Simulation summary

tetragonal Ti2FeCo [P4/mmm, no. 123] | r2SCAN meta-GGA | magnetic moment: 0.25 μB per atom
tetragonal Ti4Co5In [P4/mmm, no. 123] | r2SCAN meta-GGA | magnetic moment: 0.42 μB per atom
FrUBr6 [R-3m] | r²SCAN+U | magnetic moment: 0.00 μB per atom
monoclinic CeSeCl [P2_1/c, no. 14] | r²SCAN+rVV10 | magnetic moment: 0.33 μB per atom